Computed values

r2SCAN meta-GGA predicts that a substitutional Bi impurity adjacent to N at an interstitial site in Si (in its lowest form at each charge) has a relaxation volume (charge state +1, electron reservoir at the VBM) of 22.8 Å³, a relaxation volume ΔV_rel of the +1 charge state, Fermi energy at the conduction band edge of 19.9 Å³, a (dE_f/dε_∥)_min over orientations, (001) biaxial strain, tension positive, q = +1, EF = E_VBM of -239 meV/%, a biaxial strain coefficient of the defect formation energy ((001) plane, tensile positive), highest value over all orientations, charge state +1, Fermi energy at the valence-band edge of -46 meV/%, a dE_f/dε for uniaxial stress ∥ [110] (ε > 0 in tension, q = +1, EF = E_VBM, min. over orientations) of -136 meV/% and a maximum strain derivative of the defect formation energy over orientations, uniaxial tension along [110], charge state +1, Fermi level at the VBM of 11 meV/%. ωB97M-V/SMD//B3LYP-D4 predicts that the second intermediate in the aqueous cleavage of the Si-As bond of SiH2(OH)-AsH2 (a cluster model of arsenic-doped silicon) by NH2O⁻ (3 further explicit waters, etchant at 1 mol/L, associative path; at this point: with the bond broken and a new group on the center) has a charge of the central Si in Knizia's intrinsic atomic orbital scheme of 1.37 e and a q_IAO(leaving As) of -0.67 e. r2SCAN meta-GGA gives a free-standing 0.2 nm thick (010) film of Ru₂Si in Pnma, #62 (1 atomic layer, 300 K, current along [001]) (remark: not checked against measurements; magnetic here, unlike the bulk, perhaps spuriously) a ballistic electrical conductance per unit transverse length of 1.14 G₀/nm, a Sharvin conductance per unit area of 0.440 ×10¹⁵ S/m², a ballistic conductance per unit area relative to bulk of 0.812, a CRTA conductivity divided by the bulk value at identical τ of 0.998 and a majority-spin fraction of the ballistic conductance of 33 %. r²SCAN ΔSCF on r²SCAN+rVV10 geometries predicts that a Cl atom (bonded to Mo) of intact adsorbed MoCl5 on clean Si-Co-Si trilayer-terminated CoSi₂(111) (coverage 0.91 per nm²) (remark: its lab check passed, but had no case like this; at best metastable, as a reacted form is lower; a charge-transfer final state, so the main line may lie higher) has a Cl 2p3/2 binding energy (referenced to the Fermi level, calibrated to one measured line) of 197.24 eV. ωB97X-D3(BJ) gives the MoO₂F₂ + Si₂Cl₆ → MoO₂(SiCl₃)F + SiCl₃F silylation transition state in the gas phase (singlet path) an imaginary-mode wavenumber (magnitude) of 90 cm-1, a length of the additional Mo-Si bond between the two reactants of 2.77 Å, a Mo-Si Mayer bond order (extra bond between the reactants) of 0.30, a length of the additional Mo-Cl bond between the two reactants of 2.79 Å, a Mo-Cl Mayer bond order (extra bond between the reactants) of 0.31 and a net charge of the first reactant fragment from Hirshfeld population analysis of -0.08 e. DD-PBE0 on HSE06 geometries predicts that a Zr atom occupying a Si lattice site adjacent to Na at an interstitial site in alpha-quartz O₂Si (charge 0, spin 1/2, about C1 symmetry, nucleus: O with 1 Si at 1.58 Å, 1 Zr at 2.06 Å and 1 Na at 2.14 Å, 2.06 Å from the atom with the most spin) (remark: this charge is never the stable one) has an a_iso(¹⁷O) of -6.50 MHz, a ¹⁷O anisotropic hfi parameter (A∥ − a)/2 of -3.20 MHz, a ¹⁷O quadrupole coupling constant of -3.57 MHz and a site spin magnetisation (Voronoi-cell integration) of 0.047 electrons. G0W0@ωB97X-D3(BJ)//ωB97X-D3(BJ) predicts that gaseous BH3(PMe3) (name: trihydrido(trimethylphosphine)boron) (remark: not checked against measurements) has an ionisation energy of occupied level 10, counted from the highest, degenerate levels grouped of 23.2 eV and an ionisation energy of occupied level 11, counted from the highest, degenerate levels grouped of 25.1 eV. a mean-field microkinetic model on optB88-vdW//rev-vdW-DF2 (worse than guessing on published processes) gives the Ru(acac)2(CO)₂/H₂ thermal ALD process for Ru on Ru(101̄1) (doses: 10 Pa for 2 s then 100 Pa for 10 s, with 5 s purges, acac: acetylacetonate) (remark: this model missed its lab check; the precursor already loosens a ligand as it lands; the model has no sink for the precursor's carbon, so any that stays limits growth; self-limited growth, with solid C favoured) a net Ru deposition per ALD cycle at 400 °C of 0.46 atoms/nm². transition-state theory on r²SCAN+rVV10 gives the reaction Ge-Se + H2O → Ge-OH + H-Se of one molecule with one Ge-Se bond in non-crystalline GeSe (at one 2.37 Å bond picked as typical, with the attacked Ge bonded to 2 Se and 2 Ge, and the leaving Se to 2 Ge at an angle of 107° to the bond) (remark: not checked against measurements; a learned potential made the glass; other bonds change too; may be several orders of magnitude too high; the highest of 2 saddles; includes the molecule's move from another atom, where it may react more easily; no tunnelling or back reaction) a log10 rate coefficient (s⁻¹, molecule already at the bond, 25 °C) of -3.6. rev-vdW-DF2 with HSE06 band edges gives P at an interstitial site in Ge₄S₃Se in P1̄, #2 (an ordered alloy, with the pure elements as reservoirs) (remark: a lower state may be missing; not checked against measurements) a defect formation energy at mid-gap of 1.09 eV and an equilibrium charge state for a mid-gap Fermi level of -1 e. harmonic transition-state theory on optB88-vdW//rev-vdW-DF2 gives SiHCl₃(a) → SiCl₃(a) + H(a) on Si-terminated TaSi₂(101̄2) predosed to a coverage of 7.9 Cl atoms/nm² (1.53 nm² cell) (remark: the same calculation in rev-vdW-DF2 missed its lab check on clean surfaces' barriers; the surface itself rearranges; counts from the reactant's rearranged layer; the top may be too high, as its layer is in a higher form than the reactant's; may include a further rebuilding of the surface; may be too fast, as any rise to the separated fragments isn't counted) a log10(sr) at 300 °C, with sr the reactive sticking coefficient without blocking by the layer of -13.2. r2SCAN meta-GGA predicts that an In atom (neighbours O at 2.18, 2.19, 2.20, 2.25 and 2.28 Å; H at 2.06 Å; nearest metal Zn at 2.90 Å; 2.06 Å from the defect) at an O vacancy holding one H (charge 0; as H on metal; the missing O was bonded to 2 In and 2 Zn; nearest metals Zn at 1.9 Å, In at 2.0 Å, In at 2.0 Å, Zn at 2.3 Å and Zn at 3.1 Å) in amorphous In-Ga-Zn-O (In:Ga:Zn = 5:1:6) (remark: a learned potential made the glass; it may ionize in a larger cell; this form is never the stable one in HSE06) has an integrated s spin density within the atom's PAW sphere of 0.006 electrons, a np↑ − np↓ within the atomic PAW sphere of 0.008 electrons and a d spin density integrated over the atom's PAW sphere of 0.003 electrons. LAK on r²SCAN geometries predicts that a Ga atom (bonded to 4 O; 2.57 Å from the defect) at interstitial H (charge -1; as H on metal; nearest metals Ga at 1.5 Å, Ga at 2.6 Å, Ga at 2.9 Å, In at 2.9 Å and Ga at 3.0 Å) in amorphous In-Ga mixed oxide with a molar In-to-Ga ratio of 1:1 (remark: such values missed their lab check; a learned potential made the glass; usually not the lowest form at this charge; includes a lasting rearrangement of the glass) has a C_Q (e²qQ/h) of ⁷¹Ga of 35.4 MHz. optB86b-vdW on r²SCAN geometries gives Ir at an interstitial site in C₂SiTi₃ in P6₃/mmc, #194 (remark: not checked against measurements) a solution energy of Ir relative to bulk Ir of 0.40 eV. r²SCAN-D4/SMD//B3LYP-D4 with 12 explicit outer waters gives the aqueous equilibrium [Cr(H2O)6]³⁺ + C2H7NO ⇌ [Cr(C2H8NO)(OH)(H2O)4]³⁺ + H2O (ligand, in any protonation state: ethanolamine) (remark: the same calculation in ωB97M-V/SMD missed its lab check; the method's mean absolute error on like measurements is 2.9 log units) a decadic logarithm of the complexation constant at 25 °C of 2.9. transition-state theory with Eckart tunneling on ωB97M-V//ωB97X-D3(BJ) predicts that the gas-phase oxidative addition MoI4 + CH3OH → MoH(CH3O)I4 (remark: this method missed its lab check on rates; spin-contaminated; needs a change of spin, so may be far slower; may be far slower at low pressure; a path in another spin may be far faster) has a base-10 logarithm of the high-pressure-limit probability of reaction per collision on the singlet potential energy surface at 100 °C of -33.0, a base-10 logarithm of the high-pressure-limit probability of reaction per collision on the singlet potential energy surface at 200 °C of -27.0, a base-10 logarithm of the high-pressure-limit probability of reaction per collision on the singlet potential energy surface at 300 °C of -23.0 and a base-10 logarithm of the high-pressure-limit probability of reaction per collision on the singlet potential energy surface at 400 °C of -20.2. RPBE//rev-vdW-DF2 predicts that the reaction AlH(CH3)2* → Al(CH3)2* + H* on Al-terminated RuAl(100) precovered with 2.5 Me-amd per nm² (1.61 nm² cell, Me-amd: N,N'-dimethylacetamidinate) (remark: the clean surface's cell may differ in width) has a difference in gas-referenced transition-state energy between the covered and clean surfaces (covered − clean) of 1.07 eV. HSE06 hybrid DFT predicts that C-substituted t-phase ZrO₂ (space group P42/nmc), 3.12% of anion sites C, 3.12% of O sites vacant for charge compensation (stress-free, Zr32C2O60 cell) (remark: not checked against measurements) has a mean electronic dielectric constant of 4.98. r2SCAN meta-GGA gives an O vacancy with added 2 H near the interface of HfO2/SiO2 on Si0.75Ge0.25(001) strained to Si (2.8 Å into the amorphous SiO2 from interface 1, the upper (001) face of Si0.75Ge0.25 against SiO2) (remark: one site in one model; not checked against measurements) a final-minus-initial energy of the passivation reaction, exchanging atoms with molecular H₂, at EF = Ev + Eg/2 of Si₀.₇₅Ge₀.₂₅ of -2.34 eV. HSE06 on r²SCAN+rVV10 geometries gives planar-constrained hexagonal h-GaN with 8.33% of the cations replaced by In (clamped to the wurtzite phase's (0001) plane at +3% biaxial strain, one quasi-random Ga44In4N48 cell) (remark: not checked against measurements) an energy relative to the wz film of 434.0 meV per formula unit. ωB97X-D3(BJ) predicts that the reactant adduct in the vapor-phase ligand-exchange step Si(OCH₃)₄ + Zn(C₂H₅)₂ → Si(CH₂CH₃)(OCH₃)₃ + Zn(C₂H₅)(CH₃O) (singlet) has an entropy with respect to the infinitely separated reactants (298 K, 1 bar) of -172.0 J/(mol K) and a net charge of the first reactant fragment from Hirshfeld population analysis of 0.12 e. r2SCAN meta-GGA gives an O atom (of a hydroxyl; neighbours Ga at 1.92 Å (which has 5 O), Ga at 1.95 Å (4 O); H at 0.989 Å; 0.99 Å from the defect) at interstitial H (charge +1; as a hydroxyl; nearest metals Ga at 2.4 Å, Ga at 2.4 Å, Ga at 2.4 Å, Ga at 2.5 Å and Ga at 2.9 Å) in amorphous Ga-Zn mixed oxide with a molar Ga-to-Zn ratio of 5:1 (remark: such values missed their lab check; a learned potential made the glass) a ¹⁷O quadrupole coupling C_Q (eQV_zz/h) of 5.59 MHz and an EFG tensor asymmetry of 0.70. r²SCAN+rVV10 gives the short-circuited Mo(110)/Pca2_1-Hf₀.₅Zr₀.₅O₂(001)/Mo(110) heterostructure (8 cation planes thick, ordered alloy, bcc Mo strained to fit the film, abrupt single-domain model, polarization counted from cubic fluorite, with 1/2 F added for each outermost cation at its top interface, polarized away from the top interface) (remark: not checked against measurements) a normal component of the electric field within the film (negative if directed against the polarisation) of 1.3 MV/cm. r2SCAN meta-GGA gives an In atom (bonded to 6 O; 3.73 Å from the defect) at an O vacancy holding one H (charge -1; as H on metal; the missing O was bonded to 1 Ga and 3 Zn; nearest metals Zn at 1.7 Å, Ga at 2.1 Å, Zn at 2.5 Å, Zn at 2.8 Å and In at 2.8 Å) in amorphous In-Ga-Zn-O (In:Ga:Zn = 2:1:2) (remark: such values missed their lab check, which had only other elements; a learned potential made the glass; it may ionize in a larger cell; metals trap two of the electrons, and in HSE06 such forms are almost never as stable as charge +1) a C_Q(¹¹⁵In) of 204 MHz and an EFG tensor asymmetry of 0.59.